Computed values

crystal; system; theory; remark; result
splitting of chemisorbed SiClCH3 into adsorbed SiCH3 and a chlorine adatom on Si-terminated NiSi2(111); -; RPBE//rev-vdW-DF2; not checked against measurements; energy of reaction with all species adsorbed separately -0.31 eV
elementary step *TaI → *Ta + *I on the Si-terminated (10-12) surface of TaSi2; -; rev-vdW-DF2; "this method puts whole depositions too far uphill; the surface itself rearranges"; energy of reaction with all species adsorbed separately 0.98 eV
chlorine-functionalized SiO2(101) in the α-cristobalite phase with 4.9 Cl per nm²; "reaction SiMe3(NMe2) → SiMe3* + NMe2* (opening one of the surface's Si-O bonds; SiMe3(NMe2) = (dimethylamino)trimethylsilane), 1.63 nm² periodic slab model"; r²SCAN+rVV10; not checked against measurements; ΔE_rxn (separated reactants → adsorbed products) 2.05 eV
bond scission of adsorbed BH2Cl that gives BH2* and Cl* on molybdenum (321); -; r²SCAN+rVV10//rev-vdW-DF2; not checked against measurements; energy of reaction with all species adsorbed separately -1.68 eV
Si(110), with one H on each top Si atom; reaction Si-H* + SiHCl3 → Si-Cl* + SiH2Cl2, 1.25 nm² cell; ωB97M-V//r²SCAN+rVV10; not checked against measurements; "ΔE_rxn (separated reactants → adsorbed products) -0.34 eV; ΔE, separated reactants → separated products 0.00 eV; E_des of the gaseous product 0.34 eV"
SiH3SiH2SiH2 dissociation into SiH3SiH2 and SiH2 on the Ni-terminated (100) surface of δ-Ni2Si (lattice axes b < a < c); -; r²SCAN+rVV10//rev-vdW-DF2; "not checked against measurements; an adsorbate has partly split; a bond is so stretched that an adsorbate may be little more than its pieces"; energy of reaction with all species adsorbed separately -0.39 eV
splitting of chemisorbed CH3CHCH2 into adsorbed CH3CCH2 and a hydrogen adatom on Al-terminated θ-CuAl2(001); -; RPBE//rev-vdW-DF2; not checked against measurements; energy of reaction with all species adsorbed separately 0.22 eV
Si0.5Ge0.5(100)(2×1) with one F per dimer atom; etch step (*Ge)(*GeF)(*Si)SiF → the surface without it + SiF2(g) (SiF2 leaving, with its neighbour's F), reactant-state bonds at one Si centre: r(Si–F) = 1.59 Å, r(Si–Si) = 2.36 Å, r(Si–Ge) = 2.39/2.47 Å, cell area = 1.22 nm²; r²SCAN+rVV10; "not checked against measurements; one random arrangement of the alloy"; reaction energy to separated products at the most favourable site found 3.27 eV